Relaxed structures from a DFT study of these cases:
- a Si dangling bond (backed by three Si) with B in place of the Si near the interface of SiO2 on Si0.75Ge0.25(001) strained to Si
- a Si dangling bond (backed by three Si) near the interface of SiO2 on Si0.75Ge0.25(001) strained to Si

They can include metastable forms and reference structures, such as a clean host or a free molecule. Learned potentials proposed many of the starting structures, and made any amorphous part.

A periodic cell (BGe20H5O69Si112, charge +2), relaxed in r2SCAN:
207
Lattice="10.8886 0 0 0 10.8886 0 0.5327 0.1803 30.2467" pbc="T T T"
O 2.869 8.195 0.171
O 8.319 2.771 0.276
Si 1.236 1.219 0.624
Si 4.397 4.139 0.6
Si 1.679 7.121 0.563
Si 4.011 9.312 0.592
Si 7.265 1.588 0.735
Si 9.016 8.982 0.742
Si 9.428 3.87 0.812
B 7.553 7.468 1.192
Si 2.829 5.437 1.848
Si 5.726 8.124 1.84
Si 2.834 0.027 1.923
Si 8.243 5.668 1.903
Si 0.079 8.214 1.935
Si 5.673 2.781 2.032
Si 0.073 2.647 2.107
Si 8.312 10.843 2.07
Si 4.253 6.802 3.198
Si 4.206 1.405 3.276
Si 1.512 4.082 3.283
Si 7 4.193 3.331
Si 1.471 9.559 3.291
Si 9.642 1.303 3.446
Si 9.701 6.835 3.358
Si 6.886 9.543 3.375
Si 2.889 8.18 4.617
Si 2.88 2.764 4.691
Si 8.315 2.778 4.727
Ge 0.138 5.408 4.736
Ge 5.542 5.465 4.725
Si 8.319 8.209 4.726
Ge 5.499 10.905 4.749
Ge 0.135 10.838 4.808
Ge 1.523 1.403 6.122
Ge 6.938 1.412 6.113
Si 4.2 4.09 6.118
Si 9.661 4.064 6.146
Ge 1.542 6.84 6.083
Ge 6.949 6.848 6.125
Si 4.157 9.507 6.109
Si 9.631 9.506 6.174
Si 11.016 2.734 7.548
Si 5.559 2.762 7.526
Si 8.311 5.436 7.515
Si 2.872 5.454 7.526
Si 0.137 8.164 7.521
Si 5.544 8.204 7.521
Si 2.852 10.882 7.524
Si 8.295 10.908 7.535
Si 4.193 1.394 8.847
Si 9.638 1.385 8.902
Si 1.518 4.079 8.872
Si 6.954 4.088 8.879
Si 4.204 6.839 8.89
Si 9.66 6.804 8.859
Si 1.49 9.523 8.875
Si 6.92 9.549 8.873
Si 8.298 8.172 10.218
Si 2.886 2.748 10.273
Si 8.3 2.756 10.303
Ge 5.576 5.446 10.289
Ge 11.011 5.417 10.274
Si 2.854 8.206 10.287
Ge 5.53 10.923 10.272
Ge 10.999 10.87 10.295
Si 9.598 9.483 11.639
Ge 1.534 1.38 11.672
Ge 6.888 1.429 11.703
Si 4.222 4.079 11.688
Si 9.658 4.078 11.7
Ge 1.516 6.8 11.676
Ge 6.978 6.841 11.69
Si 4.169 9.579 11.678
Si 10.935 8.115 13.023
Si 5.557 8.245 13.014
Si 8.223 10.83 12.996
Si 11.04 2.727 13.064
Si 2.913 5.439 13.085
Si 8.335 5.442 13.111
Si 2.859 10.915 13.146
Si 5.536 2.796 13.179
Si 9.6 1.302 14.255
Si 1.422 9.443 14.323
Si 1.555 4.064 14.419
Si 4.264 6.896 14.385
Si 6.882 9.537 14.44
Si 6.975 4.15 14.517
Si 9.646 6.811 14.511
Si 4.18 1.431 14.567
Si 10.893 10.763 15.603
Si 8.376 2.663 15.723
Si 2.802 8.171 15.722
Ge 11.091 5.42 15.838
Si 8.268 8.227 15.829
Ge 5.769 5.758 15.866
Ge 5.579 10.929 15.918
Si 3.022 2.983 15.972
O 1.06 0.921 16.288
Si 10.075 3.631 17.006
Si 4.206 4.615 17.109
Si 3.956 9.629 17.106
Si 9.419 9.767 17.122
Si 7.295 1.175 17.175
Si 1.808 6.591 17.153
Si 0.804 2.008 17.47
O 2.313 2.629 17.46
Ge 6.939 7.19 17.527
O 3.024 5.62 17.661
O 8.365 10.916 17.656
H 3.018 10.562 17.791
O 5.02 3.991 18.363
H 9.641 4.01 18.36
O 9.993 8.979 18.433
O 6.793 2.023 18.467
O 1.096 7.231 18.46
Si 5.338 8.59 18.636
O 11.188 1.192 18.766
Si 6.318 3.421 19.136
O 7.55 4.485 19.144
O 9.584 6.437 19.209
Si 10.627 7.691 19.206
Si 8.01 6.031 19.413
O 5.935 9.888 19.457
O 4.749 7.558 19.767
Si 10.912 1.258 20.365
O 5.844 3.141 20.633
O 9.322 1.214 20.724
O 11.03 8.166 20.692
O 0.671 2.643 20.85
O 4.628 0.828 20.992
O 7.729 6.322 20.99
Si 5.628 10.452 20.96
O 0.689 10.806 21
O 3.248 3.021 21.227
Si 4.547 7.707 21.38
Si 4.694 2.375 21.472
O 1.573 5.011 21.621
Si 10.912 9.472 21.647
O 7.022 10.948 21.578
O 3.02 7.311 21.72
Si 1.765 3.39 21.772
O 4.92 9.238 21.775
Si 8.579 0.297 21.854
O 9.328 9.749 21.873
O 5.506 6.712 22.204
Si 6.988 6.123 22.429
Si 2.314 6.113 22.548
O 6.936 4.57 22.899
O 5.175 2.534 23.01
O 0.743 9.193 23.055
O 8.73 1.014 23.287
O 1.488 2.853 23.267
O 3.465 5.291 23.339
O 7.693 6.975 23.61
O 1.334 6.723 23.67
Si 6.158 3.509 23.857
H 1.925 3.27 24.017
Si 0.642 8.075 24.214
O 10.006 7.725 24.532
Si 8.068 1.232 24.737
O 7.166 2.575 24.706
O 5.275 4.351 24.926
Si 3.874 5.143 24.883
Si 8.558 7.212 24.953
O 7.179 10.805 25.129
O 2.661 4.249 25.511
O 4.018 6.582 25.596
O 1.336 8.622 25.551
O 9.284 1.465 25.783
O 8.669 5.8 25.768
O 7.925 8.361 25.915
O 5.408 8.86 25.963
Si 6.868 9.567 26.133
H 2.736 10.64 26.19
O 0.73 2.684 26.478
Si 4.521 7.687 26.668
Si 2.092 9.436 26.721
Si 2.024 3.581 26.835
Si 10.112 2.235 26.925
Si 8.97 5.215 27.245
O 9.326 3.622 27.291
O 3.229 8.42 27.325
O 3.173 2.662 27.5
O 6.942 10.211 27.633
O 5.376 4.196 27.676
O 5.405 6.883 27.784
O 1.676 4.785 27.852
O 10.229 6.06 27.866
O 1.021 9.894 27.864
O 5.404 1.501 27.978
O 10.274 1.147 28.142
Si 4.596 2.876 28.219
O 7.657 5.481 28.16
Si 6.058 5.514 28.351
Si 6.183 0.272 28.687
Si 0.607 5.578 28.749
Si 10.904 10.701 28.835
O 9.783 9.652 29.422
O 1.409 6.785 29.478
O 5.128 10.24 29.517
O 7.257 0.963 29.682
H 2.295 2.218 29.773
O 4.361 3.181 29.808
O 10.908 4.546 29.846
O 5.771 5.421 29.961
O 0.79 0.27 30.193

A periodic cell (BGe20H5O69Si112, charge +2), relaxed in r2SCAN:
207
Lattice="10.8886 0 0 0 10.8886 0 0.5327 0.1803 30.2467" pbc="T T T"
O 2.78 8.212 0.126
O 8.301 2.666 0.224
Si 8.986 8.958 0.497
Si 1.613 7.154 0.591
Si 3.949 9.281 0.581
Si 1.311 1.236 0.654
Si 7.294 1.492 0.786
Si 9.352 3.803 0.793
Si 4.461 4.215 0.791
B 6.435 6.315 0.943
Si 5.585 7.984 1.787
Si 2.789 5.485 1.897
Si 8.058 5.47 1.89
Si 10.864 8.234 1.895
Si 8.379 10.737 2.032
Si 2.808 10.856 1.966
Si 0.038 2.611 2.08
Si 5.685 2.693 2.088
Si 9.552 6.78 3.221
Si 6.869 9.412 3.238
Si 4.17 1.344 3.303
Si 1.475 4.039 3.268
Si 4.163 6.806 3.295
Si 1.414 9.489 3.302
Si 9.617 1.256 3.442
Si 6.972 4.062 3.448
Ge 10.932 5.392 4.648
Si 2.84 2.724 4.696
Si 8.255 8.133 4.677
Si 2.807 8.161 4.693
Ge 5.511 10.792 4.679
Si 8.312 2.676 4.797
Ge 5.493 5.416 4.75
Ge 0.105 10.795 4.811
Ge 6.896 1.305 6.114
Ge 1.489 1.359 6.126
Si 4.152 4.041 6.134
Si 9.643 4.035 6.142
Ge 1.449 6.776 6.074
Ge 6.914 6.803 6.129
Si 9.578 9.443 6.134
Si 4.142 9.476 6.113
Si 5.527 2.696 7.511
Si 10.991 2.701 7.547
Si 2.811 5.409 7.52
Si 8.285 5.396 7.512
Si 10.966 8.122 7.515
Si 5.514 8.16 7.525
Si 8.264 10.832 7.537
Si 2.834 10.85 7.524
Si 9.607 1.338 8.885
Si 4.163 1.356 8.859
Si 1.485 4.035 8.885
Si 6.925 4.035 8.859
Si 4.16 6.795 8.877
Si 9.621 6.765 8.868
Si 1.458 9.48 8.855
Si 6.889 9.495 8.887
Si 8.268 8.129 10.231
Si 2.862 2.712 10.28
Si 8.275 2.715 10.289
Ge 5.545 5.402 10.268
Ge 10.982 5.382 10.276
Si 2.824 8.17 10.275
Ge 10.975 10.833 10.283
Ge 5.505 10.884 10.275
Si 9.577 9.45 11.636
Ge 1.508 1.34 11.671
Ge 6.868 1.395 11.699
Si 4.201 4.046 11.687
Si 9.63 4.039 11.694
Ge 1.492 6.768 11.672
Ge 6.944 6.794 11.687
Si 4.141 9.539 11.674
Si 10.918 8.086 13.018
Si 5.534 8.211 13.009
Si 8.207 10.803 12.992
Si 11.018 2.696 13.057
Si 2.897 5.413 13.078
Si 8.312 5.406 13.107
Si 2.839 10.881 13.142
Si 5.522 2.767 13.173
Si 9.582 1.274 14.256
Si 1.403 9.412 14.323
Si 1.538 4.039 14.408
Si 4.248 6.866 14.386
Si 6.864 9.509 14.432
Si 6.958 4.12 14.52
Si 9.628 6.781 14.502
Si 4.167 1.401 14.556
Si 10.882 10.742 15.599
Si 8.363 2.638 15.724
Si 2.791 8.146 15.719
Ge 11.08 5.397 15.829
Si 8.261 8.208 15.817
Ge 5.761 5.738 15.868
Ge 5.567 10.908 15.914
Si 3.022 2.966 15.95
O 1.056 0.895 16.283
Si 10.069 3.607 16.998
Si 4.2 4.591 17.105
Si 1.801 6.565 17.146
Si 3.943 9.61 17.102
Si 9.409 9.748 17.115
Si 7.283 1.154 17.179
O 2.317 2.613 17.441
Si 0.809 1.996 17.453
Ge 6.933 7.181 17.52
O 3.012 5.59 17.659
O 8.354 10.894 17.657
H 3.005 10.541 17.789
O 5.008 3.961 18.363
H 9.648 3.982 18.359
O 9.988 8.962 18.426
O 6.789 2.004 18.477
O 1.094 7.211 18.455
Si 5.34 8.585 18.626
O 0.332 1.2 18.772
Si 6.322 3.414 19.128
O 7.551 4.479 19.114
O 9.585 6.422 19.205
Si 10.627 7.678 19.197
Si 8.009 6.022 19.401
O 5.944 9.886 19.44
O 4.762 7.56 19.771
Si 10.954 1.254 20.367
O 5.877 3.172 20.644
O 9.362 1.209 20.715
O 11.033 8.157 20.683
O 0.72 2.624 20.887
Si 5.659 10.457 20.942
O 4.681 0.847 20.988
O 7.738 6.297 20.986
O 0.727 10.792 20.985
O 3.294 3.014 21.281
Si 4.567 7.728 21.38
Si 4.749 2.384 21.492
Si 10.947 9.464 21.637
O 7.064 10.925 21.557
O 1.637 4.996 21.659
O 3.045 7.318 21.731
Si 8.614 0.3 21.844
Si 1.807 3.375 21.811
O 4.929 9.262 21.765
O 9.373 9.759 21.902
O 5.539 6.759 22.217
Si 7.014 6.16 22.438
Si 2.366 6.114 22.571
O 5.251 2.53 23.026
O 6.937 4.628 22.968
O 0.804 9.181 23.032
O 8.746 1.051 23.262
O 1.524 2.858 23.314
O 3.543 5.349 23.387
O 7.748 7.045 23.584
O 1.359 6.706 23.677
Si 6.192 3.522 23.897
H 1.897 3.329 24.066
Si 0.703 8.081 24.204
O 10.065 7.767 24.554
Si 8.14 1.28 24.73
O 7.235 2.619 24.735
Si 3.932 5.176 24.932
Si 8.6 7.277 24.935
O 5.274 4.287 24.999
O 7.253 10.862 25.154
O 1.45 8.62 25.514
O 2.656 4.388 25.565
O 9.396 1.526 25.726
O 8.662 5.857 25.743
O 4.18 6.576 25.691
O 7.988 8.422 25.918
O 5.481 8.881 25.966
H 2.935 10.613 26.036
Si 6.924 9.621 26.144
O 0.836 2.743 26.484
Si 2.219 9.483 26.636
Si 4.617 7.735 26.725
Si 10.197 2.311 26.879
Si 2.111 3.647 26.887
O 9.378 3.688 27.221
Si 9.075 5.286 27.192
O 3.304 8.46 27.332
O 3.359 2.806 27.483
O 6.922 10.26 27.643
O 10.383 6.095 27.723
O 1.149 10.066 27.706
O 5.606 4.329 27.844
O 5.507 6.997 27.918
O 1.745 4.734 28.013
O 10.347 1.259 28.11
O 5.49 1.614 28.138
O 7.848 5.638 28.22
Si 4.728 3.02 28.29
Si 6.268 5.675 28.434
Si 6.17 0.267 28.745
Si 11.037 10.809 28.727
Si 0.613 5.583 28.772
O 9.925 9.756 29.259
O 1.38 6.793 29.505
O 5.065 10.235 29.506
O 7.264 0.816 29.785
O 4.43 3.468 29.833
O 10.749 4.616 29.822
H 2.502 2.306 29.933
O 0.963 0.337 30.06
O 6.136 5.642 30.198

A periodic cell (BGe20H5O69Si112), relaxed in r2SCAN:
207
Lattice="10.8886 0 0 0 10.8886 0 0.5327 0.1803 30.2467" pbc="T T T"
O 2.88 8.184 0.168
O 8.323 2.765 0.277
Si 4.405 4.129 0.634
Si 1.691 7.111 0.594
Si 4.019 9.299 0.619
Si 1.251 1.222 0.656
Si 7.271 1.581 0.766
Si 9.427 3.861 0.837
Si 9.035 8.978 0.775
B 7.565 7.466 1.209
Si 2.843 0.017 1.941
Si 2.834 5.428 1.851
Si 8.255 5.665 1.915
Si 5.737 8.119 1.854
Si 0.094 8.202 1.94
Si 5.686 2.775 2.042
Si 0.068 2.639 2.129
Si 8.314 10.837 2.074
Si 4.263 6.793 3.219
Si 4.215 1.4 3.297
Si 1.52 4.073 3.301
Si 1.477 9.549 3.315
Si 7.015 4.187 3.354
Si 9.713 6.828 3.375
Si 6.891 9.54 3.394
Si 9.644 1.286 3.473
Si 2.896 8.172 4.612
Si 2.889 2.759 4.692
Si 8.326 2.767 4.727
Ge 0.142 5.398 4.742
Ge 5.548 5.45 4.727
Si 8.328 8.204 4.722
Ge 0.143 10.831 4.813
Ge 5.505 10.893 4.756
Ge 1.534 1.399 6.134
Ge 6.946 1.408 6.125
Si 4.205 4.08 6.136
Ge 1.552 6.836 6.092
Ge 6.959 6.842 6.131
Si 4.158 9.495 6.122
Si 9.665 4.051 6.159
Si 9.636 9.496 6.186
Si 0.135 2.725 7.54
Si 5.565 2.75 7.519
Si 2.876 5.447 7.517
Si 8.315 5.429 7.505
Si 0.14 8.156 7.511
Si 5.553 8.195 7.511
Si 2.856 10.874 7.515
Si 8.302 10.899 7.525
Si 4.2 1.381 8.852
Si 9.646 1.374 8.903
Si 1.521 4.072 8.875
Si 6.959 4.079 8.88
Si 4.211 6.831 8.892
Si 9.667 6.793 8.86
Si 1.492 9.514 8.875
Si 6.926 9.541 8.874
Si 8.306 8.165 10.198
Si 2.892 2.74 10.251
Si 8.308 2.748 10.281
Ge 5.579 5.435 10.271
Ge 11.013 5.405 10.258
Si 2.861 8.2 10.264
Ge 5.535 10.911 10.256
Ge 11.002 10.859 10.28
Si 9.602 9.472 11.632
Ge 1.541 1.373 11.664
Ge 6.899 1.417 11.693
Si 4.225 4.068 11.681
Si 9.663 4.067 11.693
Ge 1.521 6.794 11.664
Ge 6.984 6.832 11.677
Si 4.175 9.568 11.672
Si 11.045 2.719 13.037
Si 10.942 8.105 12.999
Si 5.563 8.234 12.986
Si 8.231 10.822 12.977
Si 2.918 5.432 13.059
Si 8.339 5.434 13.085
Si 2.864 10.905 13.123
Si 5.541 2.783 13.152
Si 9.613 1.289 14.243
Si 1.424 9.434 14.309
Si 1.559 4.057 14.4
Si 4.272 6.888 14.365
Si 6.885 9.526 14.42
Si 6.98 4.137 14.495
Si 9.65 6.802 14.491
Si 4.187 1.421 14.553
Si 10.898 10.751 15.583
Si 8.377 2.652 15.694
Si 2.808 8.161 15.697
Ge 11.094 5.412 15.809
Ge 5.771 5.741 15.839
Si 8.271 8.216 15.801
Si 3.024 2.973 15.941
Ge 5.583 10.917 15.896
O 1.069 0.884 16.308
Si 10.078 3.62 16.975
Si 7.3 1.164 17.147
Si 4.207 4.603 17.078
Si 1.813 6.578 17.121
Si 3.962 9.614 17.091
Si 9.417 9.755 17.09
Si 0.808 2.007 17.448
O 2.316 2.626 17.442
Ge 6.938 7.18 17.502
O 3.028 5.609 17.646
O 8.371 10.908 17.645
H 3.032 10.541 17.794
O 5.017 3.98 18.346
H 9.646 3.995 18.333
O 1.101 7.215 18.44
O 9.994 8.97 18.414
O 6.801 2.011 18.451
Si 5.345 8.574 18.613
O 11.202 1.221 18.775
Si 6.319 3.411 19.107
O 7.549 4.476 19.143
O 9.587 6.426 19.204
Si 10.63 7.68 19.173
Si 8.006 6.029 19.387
O 5.946 9.867 19.456
O 4.759 7.548 19.764
Si 10.913 1.258 20.363
O 5.843 3.13 20.611
O 9.322 1.208 20.726
O 11.037 8.156 20.666
O 0.663 2.631 20.896
Si 5.632 10.438 20.946
O 4.631 0.814 20.984
O 7.736 6.314 20.978
O 0.686 10.798 20.99
O 3.249 3.005 21.228
Si 4.56 7.698 21.372
Si 4.702 2.364 21.454
O 1.581 4.998 21.64
Si 10.911 9.456 21.621
O 7.021 10.94 21.579
O 3.034 7.297 21.723
Si 8.581 0.281 21.845
Si 1.775 3.377 21.792
O 4.923 9.231 21.774
O 9.326 9.731 21.851
O 5.52 6.711 22.208
Si 7.003 6.117 22.417
Si 2.326 6.105 22.557
O 6.944 4.563 22.89
O 5.186 2.526 22.993
O 0.739 9.18 23.033
O 8.742 0.981 23.287
O 1.524 2.847 23.295
O 3.475 5.283 23.35
O 7.714 6.96 23.605
O 1.344 6.722 23.673
Si 6.167 3.497 23.844
H 1.952 3.282 24.04
Si 0.649 8.078 24.208
O 10.016 7.727 24.537
Si 8.083 1.218 24.737
O 7.18 2.561 24.684
O 5.285 4.331 24.919
Si 3.889 5.132 24.895
Si 8.569 7.204 24.957
O 7.189 10.798 25.14
O 2.672 4.248 25.526
O 1.354 8.644 25.529
O 4.046 6.574 25.593
O 9.303 1.467 25.771
O 8.688 5.796 25.771
O 7.928 8.355 25.911
O 5.415 8.855 25.978
Si 6.875 9.563 26.154
H 2.76 10.633 26.213
O 0.742 2.682 26.483
Si 4.532 7.676 26.681
Si 2.098 9.431 26.729
Si 10.124 2.227 26.931
Si 2.036 3.577 26.856
O 9.33 3.613 27.281
Si 8.984 5.208 27.254
O 3.225 8.397 27.318
O 3.189 2.656 27.503
O 6.951 10.208 27.645
O 5.386 4.184 27.675
O 5.414 6.868 27.788
O 1.683 4.779 27.865
O 10.245 6.047 27.868
O 1.014 9.884 27.852
O 5.409 1.486 27.981
O 10.279 1.131 28.132
Si 4.609 2.865 28.238
O 7.663 5.476 28.152
Si 6.065 5.497 28.369
Si 6.19 0.265 28.716
Si 0.615 5.568 28.779
Si 10.913 10.692 28.851
O 9.798 9.65 29.438
O 1.418 6.774 29.493
O 5.135 10.225 29.526
O 7.264 0.967 29.69
H 2.309 2.238 29.816
O 4.38 3.175 29.816
O 10.902 4.525 29.847
O 5.781 5.404 29.969
O 0.825 0.279 30.175

A periodic cell (BGe20H5O69Si112), relaxed in HSE06:
207
Lattice="10.8886 0 0 0 10.8886 0 0.5327 0.1803 30.2467" pbc="T T T"
O 2.888 8.175 0.198
O 8.322 2.765 0.306
Si 4.414 4.134 0.648
Si 1.7 7.101 0.616
Si 4.024 9.29 0.645
Si 1.258 1.211 0.676
Si 7.271 1.58 0.783
Si 9.05 8.984 0.795
Si 9.429 3.856 0.86
B 7.577 7.468 1.235
Si 2.849 5.429 1.873
Si 8.264 5.659 1.939
Si 5.744 8.119 1.878
Si 0.1 8.195 1.956
Si 2.843 10.893 1.963
Si 0.074 2.631 2.142
Si 5.687 2.772 2.056
Si 8.317 10.837 2.089
Si 4.271 6.792 3.238
Si 4.215 1.397 3.309
Si 1.528 4.068 3.311
Si 1.48 9.54 3.334
Si 7.016 4.183 3.367
Si 9.718 6.826 3.39
Si 6.898 9.538 3.408
Si 9.648 1.285 3.486
Si 2.902 8.168 4.626
Si 2.894 2.756 4.703
Si 8.33 2.766 4.734
Ge 0.149 5.393 4.75
Ge 5.552 5.447 4.741
Si 8.335 8.203 4.73
Ge 0.145 10.826 4.825
Ge 5.508 10.891 4.765
Ge 1.536 1.397 6.143
Ge 6.949 1.407 6.132
Si 4.206 4.077 6.146
Ge 1.557 6.831 6.102
Ge 6.964 6.842 6.139
Si 4.161 9.493 6.131
Si 9.668 4.048 6.166
Si 9.638 9.493 6.196
Si 0.136 2.724 7.545
Si 5.568 2.75 7.524
Si 2.88 5.444 7.525
Si 8.32 5.426 7.509
Si 0.142 8.154 7.514
Si 5.556 8.194 7.516
Si 2.86 10.871 7.521
Si 8.305 10.897 7.53
Si 4.203 1.381 8.852
Si 9.646 1.375 8.905
Si 1.524 4.07 8.877
Si 6.963 4.078 8.88
Si 4.213 6.831 8.894
Si 9.67 6.793 8.86
Si 1.495 9.512 8.875
Si 6.928 9.54 8.875
Si 2.895 2.739 10.247
Si 8.308 8.164 10.194
Si 8.309 2.748 10.28
Ge 5.582 5.434 10.268
Ge 11.016 5.407 10.257
Si 2.862 8.2 10.263
Ge 5.537 10.911 10.256
Ge 11.004 10.857 10.276
Si 9.604 9.471 11.627
Ge 1.543 1.371 11.658
Ge 6.9 1.417 11.695
Si 4.226 4.067 11.674
Si 9.662 4.068 11.687
Ge 1.522 6.795 11.665
Ge 6.985 6.834 11.673
Si 4.173 9.569 11.667
Si 11.045 2.72 13.024
Si 10.942 8.11 12.996
Si 5.56 8.236 12.976
Si 8.235 10.818 12.972
Si 5.537 2.784 13.147
Si 2.922 5.43 13.052
Si 8.339 5.433 13.076
Si 2.865 10.904 13.118
Si 9.619 1.29 14.229
Si 1.426 9.438 14.305
Si 1.559 4.055 14.383
Si 4.272 6.889 14.355
Si 6.881 9.524 14.408
Si 4.183 1.421 14.545
Si 6.978 4.139 14.481
Si 9.644 6.805 14.478
Si 10.895 10.753 15.574
Si 8.376 2.651 15.666
Si 2.811 8.159 15.687
Ge 11.094 5.413 15.782
Ge 5.772 5.744 15.827
Si 8.257 8.209 15.788
Si 3.014 2.972 15.928
Ge 5.582 10.915 15.882
O 1.054 0.869 16.33
Si 10.072 3.624 16.944
Si 7.301 1.168 17.123
Si 4.201 4.602 17.059
Si 1.81 6.574 17.102
Si 3.966 9.611 17.082
Si 9.405 9.751 17.063
Si 0.797 2.016 17.443
O 2.304 2.63 17.422
Ge 6.933 7.177 17.502
O 3.024 5.607 17.624
O 8.369 10.909 17.616
H 3.034 10.54 17.776
O 5.021 3.983 18.32
H 9.624 4.015 18.291
O 6.806 2.026 18.419
O 1.089 7.209 18.415
O 9.988 8.96 18.377
Si 5.34 8.576 18.616
O 11.19 1.268 18.788
Si 6.315 3.413 19.088
O 7.544 4.478 19.143
O 9.583 6.433 19.203
Si 10.626 7.685 19.151
Si 8.008 6.026 19.39
O 5.935 9.868 19.456
O 4.76 7.555 19.77
Si 10.909 1.282 20.374
O 5.827 3.121 20.584
O 11.043 8.181 20.631
O 9.322 1.226 20.747
O 0.657 2.645 20.922
Si 5.633 10.437 20.946
O 4.631 0.81 20.99
O 7.745 6.306 20.981
O 0.684 10.815 20.98
O 3.245 2.997 21.239
Si 4.699 2.361 21.447
Si 4.572 7.701 21.377
Si 10.912 9.469 21.597
O 7.025 10.937 21.568
O 1.594 5.001 21.66
O 3.051 7.293 21.732
Si 8.581 0.28 21.847
Si 1.778 3.381 21.809
O 4.93 9.232 21.779
O 9.329 9.735 21.828
O 5.541 6.723 22.21
Si 7.019 6.119 22.422
Si 2.334 6.113 22.57
O 6.944 4.568 22.894
O 5.197 2.53 22.977
O 0.735 9.186 23.008
O 8.734 0.951 23.3
O 1.53 2.853 23.31
O 3.475 5.295 23.372
O 7.739 6.951 23.61
O 1.346 6.743 23.671
Si 6.17 3.496 23.838
H 1.956 3.283 24.057
Si 0.654 8.101 24.196
O 10.025 7.753 24.544
Si 8.079 1.214 24.744
O 7.182 2.556 24.669
O 5.283 4.314 24.917
Si 3.893 5.123 24.91
Si 8.584 7.217 24.962
O 7.18 10.807 25.167
O 2.68 4.238 25.542
O 1.367 8.685 25.504
O 4.06 6.559 25.613
O 9.298 1.476 25.771
O 8.719 5.818 25.786
O 7.93 8.366 25.906
O 5.42 8.844 25.999
Si 6.872 9.565 26.17
H 2.778 10.646 26.239
O 0.747 2.671 26.489
Si 4.531 7.667 26.695
Si 2.102 9.44 26.727
Si 10.126 2.226 26.931
Si 2.032 3.572 26.868
O 9.345 3.619 27.278
Si 8.991 5.211 27.264
O 3.217 8.39 27.309
O 3.181 2.66 27.532
O 5.384 4.175 27.691
O 6.937 10.208 27.662
O 5.403 6.859 27.808
O 1.009 9.88 27.845
O 1.66 4.774 27.867
O 10.237 6.046 27.91
O 5.394 1.481 28.017
O 10.278 1.122 28.124
O 7.656 5.467 28.139
Si 4.603 2.865 28.262
Si 6.063 5.489 28.377
Si 6.186 0.263 28.74
Si 0.613 5.559 28.803
Si 10.918 10.691 28.85
O 1.431 6.75 29.522
O 9.814 9.65 29.458
O 5.146 10.22 29.56
O 7.261 0.968 29.709
O 4.374 3.19 29.834
H 2.349 2.233 29.861
O 10.907 4.518 29.874
O 5.797 5.397 29.978
O 0.838 0.288 30.163
